Calculated properties

Q: What does ωB97M-V//ωB97X-D3(BJ) give for the gas-phase addition pathway from WOF4 + SiH2Cl2 to W(SiH2ClO)ClF4 (remark: not checked against measurements)?
A: The activation enthalpy ΔH‡ at 298 K for the singlet pathway from isolated reactants is 76.3 kJ mol⁻¹.

Task: estimate the r²SCAN+rVV10 result for one Cl2 molecule in C96H54 model of a-C:H at 36 at% H (static geometry at the minimum-energy site of one simulation cell, centre 1.5 Å from the closest atom of the guest-free glass, closest contact Cl···H = 2.18 Å) (remark: the glass is a bond-switching model; for the intact gas, which may also react with the glass).
Answer: molecular Bader charge -0.04 e, separation of the bonded atoms in the molecule 1.980 Å, maximum atomic displacement of the glass 1.14 Å and deformation energy of the glass 0.77 eV

Q: What does CCSD(T)//PBE0-D3(BJ) give for the gas-phase reaction Rh(Me-amd)(cod) + NH3 → Rh(NH2)(cod) + HMe-amd (Me-amd: N,N'-dimethylacetamidinato, cod: 1,5-cyclooctadiene) (remark: not checked against measurements)?
A: The reaction enthalpy at 298 K is 149.0 kJ mol⁻¹.

Task: estimate the r²SCAN-D4/SMD//B3LYP-D4 result for the aqueous cleavage of the Si-N bond of Si(NH2)2-NH in the ring Si(NH2)2NH(SiH2NH) (a cluster model of silicon nitride) by HF with H3O⁺ (associative route in 1 M pre-associated etchant with 3 extra explicit solvent waters) (remark: this method missed its lab check; in ωB97M-V/SMD it lies below a neighboring minimum, so is no barrier from that side).
Answer: ΔG(separated reactants → TS2) at 25 °C (H transfer) -74.7 kJ mol⁻¹

Q: What does BEEF-vdW on rescaled rev-vdW-DF2 geometries give for W in place of one N atom in the top plane of the N-terminated ε-TaN(10-11) surface (tungsten relaxes away from the ideal site) (remark: the same calculation in rev-vdW-DF2 missed its lab check on pure metals)?
A: The substitution energy (W taken from solid W, N returned to gaseous NH3 minus 3/2 H2) is 4.50 eV.

Task: estimate the ωB97M-V/SMD//B3LYP-D4 result for the first intermediate in the cleavage of the Si–O bond of the SiO2 cluster model Si(OH)3-OSi(OH)3 by H2SO4 in aqueous solution (3 further explicit waters, etchant at 1 mol/L, its parts already together, associative path; at this point: adduct).
Answer: Si-O Wiberg bond order (bond to the leaving group) 0.69, IAO charge on the central Si atom 1.89 e and IAO charge on the leaving O -1.03 e

Q: What does transition-state theory on r²SCAN+rVV10 give for the reaction Si-O + NH3 → Si-NH2 + H-O of one molecule with one Si-O bond in Al2SiO5 (amorphous) (one reaction site chosen for a low transition state: 1.61 Å bond, attacked Si 4-fold coordinated by O, leaving O linked to 1 Si and 1 Al at 122° from the bond) (remark: not checked against measurements; a learned potential made the glass; other bonds change too; may be several orders of magnitude too high; the search is unsure in glasses with a metal; includes the molecule's move from another atom, where it may react more easily; rough, as the saddle's unstable mode wasn't resolved; the attacked bond doesn't fully break; no tunnelling or back reaction)?
A: The log10 of the rate constant in s⁻¹ from the pre-reaction complex at 25 °C is -7.4.

Task: estimate the DFT (PBEsol) result for monoclinic HfO2 of space group P21/c with a cation-site Ce fraction of 6.25%, dopants filling adjacent cation planes in sequence normal to the polar phase's b axis (Hf30Ce2O64 supercell, zero stress) (remark: not checked against measurements).
Answer: mean high-frequency relative permittivity 5.12

Q: What does HSE06-D3(BJ)//r²SCAN+rVV10 give for the reaction Al* + NH3(g) → Al(NH3)* at a top Al atom (originally bonded to 2 O and 2 F) on amorphous Al2O3 with 7.2 F per nm² (1.11 nm² cell) (remark: not checked against measurements; a state may be metastable; one patch of a glass that a learned potential made; the surface is metastable, as it has a lower form)?
A: The ΔE_uptake of the ligand is -1.25 eV.

Task: estimate the rev-vdW-DF2//r²SCAN+rVV10 result for the reaction P(SiH3)3(g) → P(SiH3)2* + SiH3* (dissociative adsorption) at two bonded surface atoms (bare Ge and bare Ge) on Ge(110) surface with all other surface sites capped by H (periodic surface cell, 1.36 nm²) (remark: not checked against measurements).
Answer: adsorption energy prior to reaction, negative for binding -0.83 eV and energy of the product relative to the separated reactants -1.22 eV

Task: estimate the LAK on r²SCAN geometries result for an O atom (bonded to 1 In, 1 Ga and 2 Zn; 2.47 Å from the defect) at an O vacancy holding one H (charge -1; as H on metal; the missing O was bonded to 3 In and 1 Zn; nearest metals Zn at 1.7 Å, In at 2.0 Å, In at 2.3 Å, In at 2.3 Å and Zn at 3.0 Å) in a-InGaZnO4 (remark: such values missed their lab check; a learned potential made the glass; it may ionize in a larger cell; metals trap two of the electrons, and in HSE06 such forms are almost never as stable as charge +1).
Answer: C_Q(¹⁷O) 3.59 MHz

Task: estimate the ωB97M-V//r²SCAN+rVV10 result for the reaction Zr(NMe2)* + 3 F* → Zr vacancy + ZrF3(NMe2)(g) at a top Zr atom (originally bonded to already come out onto the surface, 6.4 Å from its site, and has 6 F) on fluorinated monoclinic ZrO2(-111), with 18.0 F per nm² (in a rebuilt form of the surface, 1.33 nm² cell) (remark: not checked against measurements; includes a rearrangement of the surface; the surface has many rebuilt forms, and lower ones may exist; the surface is metastable, as it has a lower form).
Answer: energy to desorb the etch product 2.99 eV